Within HSE06 hybrid DFT, an interstitial H atom neighboring an interstitial H atom in o-HfO2 (Pca2_1, #29) (most stable geometry for each charge state) (remark: the pair may not be bound; not checked against measurements) is found to have a minimum principal component of the elastic dipole tensor, charge state +2, Fermi level at the valence band maximum (positive for expansion) of -1.3 eV, a P_2 (principal elastic dipole components ordered P_1 ≤ P_2 ≤ P_3, positive = expansive), q = +2, E_F = E_VBM of 5.7 eV and an elastic dipole tensor, max. principal value (q = +2, E_F at VBM, > 0 for expansion) of 11.4 eV.